Computed values

When the etch step (*O)3SiH + HCl(g) → (*O)2SiHCl + *OH (HCl breaking the Si-O back bond) on α-cristobalite SiO2(101) slab terminated by 4.9 single Si–OH groups per nm² of surface (1.63 nm² cell) is calculated with HSE06-D3(BJ)//r²SCAN+rVV10 (remark: not checked against measurements), the adsorption energy before reaction (negative if bound) is -0.50 eV, the reaction energy (from the separated reactants to the product) is 0.60 eV and the reaction energy (from the separated reactants to the product, at the best site found) is 0.05 eV.
We ran r²SCAN+rVV10 on the reaction GeH4(g) + H* → GeH3* + H2(g) (exchange with a surface group; the two bonds swap partners) at a surface Si atom on H-covered Si(001)-2×1, strained by +3.0% in its plane (2.51 nm² cell) (remark: not checked against measurements) and found that its adsorption energy before reaction (negative if bound) is -0.21 eV, its reaction energy (from the separated reactants to the separated products) is -0.27 eV, its reaction energy (from the separated reactants to the adsorbed products, before desorption) is -0.27 eV and its desorption energy of the gaseous product is 0.01 eV.